Calculated properties

Compound	Case	Functional	Remark	Result
SiHCl3(a) → SiCl3(a) + H(a) on the Rh(100) facet	-	harmonic transition-state theory on rev-vdW-DF2	this method missed its lab check on barriers; it probably has a faster way to split; the saddle is mainly another motion than the bond's breaking	log10 of the forward rate constant in s⁻¹ at 200 °C 10.8; log10 of the forward rate constant in s⁻¹ at 300 °C 11.0; log10 of the forward rate constant in s⁻¹ at 400 °C 11.2; log10(k_rev/s⁻¹) at 300 °C, per site at unit coverages -5.8; log10 of the reactive sticking probability at 300 °C -0.2
the reaction Ir(EtCp)(chd)* → Ir(chd)* + (EtCp)* on Ir(211) precovered with 7.7 NH per nm²	1.82 nm² cell, chd: 1,3-cyclohexadiene	harmonic transition-state theory on optB88-vdW//rev-vdW-DF2	the same calculation in rev-vdW-DF2 missed its lab check on clean surfaces' barriers; an adsorbate's ring lies on the surface, and has nearly left its metal; may be too fast, as any rise to the separated fragments isn't counted	log10 of the forward rate constant in s⁻¹ at 200 °C 9.3; log10 of the forward rate constant in s⁻¹ at 300 °C 10.1; log10 of the forward rate constant in s⁻¹ at 400 °C 10.6
reaction Ru(dmpd)2* + O* → Ru(CH3C(CH2)CHC(CH2)CH2)(dmpd)* + OH* on Ru(10-15) precovered with 5.9 O per nm²	1.69 nm² cell, dmpd: 2,4-dimethylpentadienyl	harmonic transition-state theory on rev-vdW-DF2	this method missed its lab check on clean surfaces' barriers; the layer rearranges into a higher form than its reference, and a lower one may exist; the search may have missed a lower arrangement of the layer; may be too fast, as any rise to the separated fragments isn't counted	log10(k_f/s⁻¹) at 200 °C, per site at unit coverages -0.4; log10(k_f/s⁻¹) at 300 °C, per site at unit coverages 2.0; log10(k_f/s⁻¹) at 400 °C, per site at unit coverages 3.6
dissociation of adsorbed CCHCHC into 2 adsorbed CHC on the Al/Ru-terminated RuAl(110) surface	-	harmonic transition-state theory on RPBE//rev-vdW-DF2	-	log10 of the forward rate constant in s⁻¹ at 200 °C 1.1; log10 of the forward rate constant in s⁻¹ at 300 °C 3.3; log10 of the forward rate constant in s⁻¹ at 400 °C 4.8; log10(k_rev/s⁻¹) at 300 °C, per site at unit coverages 7.6
the reaction CN* → C* + N* on Ni/Si-terminated NiSi(111)	-	harmonic transition-state theory on rev-vdW-DF2	this method missed its lab check on barriers	log10 of the forward rate constant in s⁻¹ at 200 °C -2.5; log10 of the forward rate constant in s⁻¹ at 300 °C 0.3; log10 of the forward rate constant in s⁻¹ at 400 °C 2.2
reaction Ti(CH3C(CH3)O)* → Ti* + CH3C(CH3)O* on Si/Ti-terminated C54-TiSi2(131) (axes a < b < c)	-	harmonic transition-state theory on RPBE//rev-vdW-DF2	-	log10 of the forward rate constant in s⁻¹ at 200 °C -3.8; log10 of the forward rate constant in s⁻¹ at 300 °C -0.9; log10 of the forward rate constant in s⁻¹ at 400 °C 1.1; log10(k_rev/s⁻¹) at 300 °C, per site at unit coverages 8.2
chd* → cyclo[CH2CHCHCHCHCH]* + H* on Mo(110) with 8.0 Cl nm⁻² preadsorbed	1.12 nm² cell, chd: 1,3-cyclohexadiene	harmonic transition-state theory on RPBE//rev-vdW-DF2	the barrier may be too low, as DFT didn't follow the whole path; may be too fast, as any rise to the separated fragments isn't counted; the reactant is unbound in this method, so this means little	log10 of the forward rate constant in s⁻¹ at 200 °C -5.7; log10 of the forward rate constant in s⁻¹ at 300 °C -2.6; log10 of the forward rate constant in s⁻¹ at 400 °C -0.4
decomposition of adsorbed SiI2 to adsorbed SiI and adsorbed I on the silicon-terminated (10-11) face of hexagonal MoSi2	-	harmonic transition-state theory on RPBE//rev-vdW-DF2	the surface itself rearranges	log10 of the forward rate constant in s⁻¹ at 200 °C 11.9; log10 of the forward rate constant in s⁻¹ at 300 °C 12.0; log10 of the forward rate constant in s⁻¹ at 400 °C 12.0; log10(k_rev/s⁻¹) at 300 °C, per site at unit coverages 6.7
the reaction Si2Cl6* → SiCl2SiCl3* + Cl* on Si-terminated PtSi(011) (axes b < a < c) precovered with 17.7 Pt per nm²	1.58 nm² cell	harmonic transition-state theory on RPBE//rev-vdW-DF2	may be too fast, as any rise to the separated fragments isn't counted; the reactant is unbound in this method, so this means little	log10 of the forward rate constant in s⁻¹ at 200 °C 8.3; log10 of the forward rate constant in s⁻¹ at 300 °C 8.9; log10 of the forward rate constant in s⁻¹ at 400 °C 9.4
reaction NiCp(NO)* → Ni(cyclo[CCHCHCHCH])(NO)* + H* on Al/Ni-terminated NiAl(110) precovered with 4.3 C2H5 per nm²	periodic surface cell of 0.94 square nanometres	harmonic transition-state theory on r2SCAN+rVV10//rev-vdW-DF2	the same calculation in rev-vdW-DF2 missed its lab check on clean surfaces' barriers; the layer rearranges into a higher form than its reference, and a lower one may exist; the barrier may be too high, as the path starts above the reactants' lowest state; may be too fast, as any rise to the separated fragments isn't counted	log10 of the forward rate constant in s⁻¹ at 200 °C -4.7; log10 of the forward rate constant in s⁻¹ at 300 °C -1.6; log10 of the forward rate constant in s⁻¹ at 400 °C 0.6
AlI3(ads) → AlI2(ads) + I(ads) on θ-CuAl2(001) (Al termination, Cl precoverage 8.2 nm⁻²)	periodic surface cell of 1.46 square nanometres	harmonic transition-state theory on RPBE//rev-vdW-DF2	the surface itself rearranges; the layer rearranges into a higher form than its reference, and a lower one may exist; may be too fast, as any rise to the separated fragments isn't counted; the reactant is unbound in this method, so this means little	log10 of the forward rate constant in s⁻¹ at 200 °C 2.1; log10 of the forward rate constant in s⁻¹ at 300 °C 3.9; log10 of the forward rate constant in s⁻¹ at 400 °C 5.3
elementary step SiClF3* → SiClF2* + F* at the Co/Si-terminated (110) surface of CoSi2	-	harmonic transition-state theory on r2SCAN+rVV10//rev-vdW-DF2	the same calculation in rev-vdW-DF2 missed its lab check on barriers; DFT didn't follow the whole path	log10 of the forward rate constant in s⁻¹ at 200 °C 3.2; log10 of the forward rate constant in s⁻¹ at 300 °C 4.7; log10 of the forward rate constant in s⁻¹ at 400 °C 5.7; log10(k_rev/s⁻¹) at 300 °C, per site at unit coverages 1.0; log10 of the reactive sticking probability at 300 °C -8.0